Calculated properties

## amorphous SiO2 with 4.1 Si-CH3 per nm², surface Si atom (bonded to 2 O and C, and to C of the adsorbate; 1.8 Å below the adsorbate-free surface's top heavy atom) beside reacted GaMe3 (split into C2H6Ga (on O) and CH3 (on Si)), coverage 0.69 per nm²
PBEsol ΔSCF on r2SCAN+rVV10 geometries results
remark: its lab check passed, but had no case like this; one small patch, and a learned potential made the glass; other products may be lower
Si 2p3/2 BE (vs. E_vac of the adsorbate-free surface, one-point calibration to experiment): 106.67 eV
Si 2p3/2 core-level shift with respect to the substrate line: -1.17 eV

## unpassivated silicon (100) in the p(2×2) tilted-dimer structure, Si atom (bonded to F and 3 C) of intact adsorbed SiMe3F, coverage 0.85 per nm²
HSE06 ΔSCF on r2SCAN+rVV10 geometries results
remark: its lab check passed, but had no case like this; at best metastable, as a reacted form is lower; less sure, as electrons probably drifted into a level that the hole pulls down
Si 2p3/2 BE (vs. E_vac of the adsorbate-free surface, one-point calibration to experiment): 107.37 eV
Si 2p3/2 core-level shift with respect to the substrate line: 3.08 eV

## NH₂- and NH-covered beta-phase Si₃N₄(0001) (6.0 and 6.0 per nm², respectively), Si atom (bonded to 3 Cl and Si, and to N of the surface) of intact adsorbed Si2Cl6, coverage 0.67 per nm²
r2SCAN ΔSCF on r2SCAN+rVV10 geometries results
remark: its lab check passed, but had no case like this
Si 2p3/2 BE (vs. E_vac of the adsorbate-free surface, one-point calibration to experiment): 106.59 eV
Si 2p3/2 core-level shift with respect to the substrate line: 1.92 eV
initial-state term of ΔEB(Si 2p3/2) relative to the substrate line: 2.11 eV
Si 2p3/2 XPS shift due to final-state effects, measured from the substrate's own peak: -0.19 eV

## pristine C54 TiSi₂(001), Si atom (bonded to N and 3 C) of intact adsorbed SiMe3(NMe2), coverage 0.64 per nm²
r2SCAN ΔSCF on r2SCAN+rVV10 geometries results
remark: its lab check passed, but had no case like this; the thin slab distorts; the surface is metastable, as it has a lower form; a bond of the surface opens; the hole is probably overscreened in this small cell
Si 2p3/2 core-level binding energy (CLBE, Fermi-level reference, aligned to one measured peak): 101.72 eV
Si 2p3/2 core-level shift with respect to the substrate line: 2.75 eV
Si 2p3/2 XPS shift due to final-state effects, measured from the substrate's own peak: 1.87 eV

## clean NiSi(010) slab (Miller indices referred to the Pnma cell with b shortest), surface Si atom (bonded to 4 Ni and Si, and to C of the adsorbate; level with the adsorbate-free surface's top heavy atom; one of 2 alike) beside reacted GaMe3 (split into CH3Ga (on Ni and Si) and 2 × CH3 (on Si)), coverage 0.89 per nm²
RPBE ΔSCF on r2SCAN+rVV10 geometries results
remark: its lab check passed, but had no case like this; the thin slab distorts; the surface is metastable, as it has a lower form; other products may be lower
Si 2p3/2 core-level binding energy (CLBE, Fermi-level reference, aligned to one measured peak): 99.38 eV
Si 2p3/2 core-level shift with respect to the substrate line: -0.30 eV

## clean Si-Co-Si trilayer-terminated CoSi₂(111), surface Si atom (bonded to 3 Co and 2 Si, and to In of the adsorbate; level with the adsorbate-free surface's top heavy atom; one of 2 alike) beside reacted InCl3 (split into Cl2In (on Co and Si) and Cl (on Co and Si)), coverage 0.91 per nm²
PBEsol ΔSCF on r2SCAN+rVV10 geometries results
remark: its lab check passed, but had no case like this; other products may be lower
Si 2p3/2 core-level binding energy (CLBE, Fermi-level reference, aligned to one measured peak): 99.05 eV
Si 2p3/2 core-level shift with respect to the substrate line: -0.53 eV